Simulation summary

Within PBEsol, LaNbSi3 (space group P63/mmc) is found to have an average volume per atom of 19.0 Å3/atom.

Pt_Fe in rhombohedral BFO (space group R3c) (substitution level 1/8) was studied in LDA (remark: doubtful: it includes the strain energy of another functional's geometry), where its substitution energy E_sub equals 2.43 eV.

Within HISS, iron dititanate (space group Cmcm) (remark: doubtful) is found to have a computed max. energy gap near E_F of 3.058 eV.

Within PBEsol, Mg2Zn3S4Se(010) surface (space group Cm) (5.9 Å thick film) is found to have a surface energy per unit area of 0.57 J m-2.

Within r2SCAN, Sr_Ba in BaOsF6 (space group R-3m) (substitution level 1/4) is found to have a lattice constant a of 7.480 Å, a lattice parameter c of 7.148 Å, a ⟨d⟩ from the doped site to its 12 NNs of 2.743 Å and a volume change per atom of -2.315 %.

Within r2SCAN, the (110) surface of MgPtAs (space group F-43m) (8.6 Å film) is found to have a mean density of states in a window of roughly ±0.2 eV centred on E_F of 0.356 states/eV per atom.

Within HSE06, neutral v_O (site 3 of 4) in ZrVSi2O7 (space group C2) (33-atom supercell) is found to have a computed max. energy gap near E_F of 2.227 eV, a computed occupied-unoccupied gap of 2.227 eV, a total spin moment per cell of 9 μ_B and a largest local spin magnetic moment μ_spin of 2.625 μ_B.

Within r2SCAN, ThPtIn(10-10) surface (space group P-62m) (6.5 Å thick film) is found to have a mean distance to the closest neighbouring atom of 2.862 Å, a film thickness measured between the outermost atomic centers of 5.046 Å and a shortest interatomic distance of 2.731 Å.

Within N12, neutral V_As in AlB3P3As (space group Pm) (32 atoms per supercell, pure elements as reference) (remark: doubtful: it includes the strain energy of another functional's geometry) is found to have an E_f of 3.20 eV.

Neutral As_Nb in Nb4CoAs (space group P4/mcc) (24-atom supercell) was studied in r2SCAN, where its average outward displacement of the defect's nearest neighbors equals 0.024 Å and its largest atomic shift in the host crystal equals 0.120 Å.

Within HSE06, Sc7Rh2Se2(010) surface (space group Imm2) (7.0 Å thick film) (remark: doubtful: it includes the strain energy of another functional's geometry) is found to have a surface energy per unit area of 1.87 J m-2.

Within SevenNet-l3i5 (machine-learned potential), TiBiSe2(11-20) surface (space group P-6m2) (5.2 Å thick film) is found to have a surface energy per unit area of 0.53 J m-2.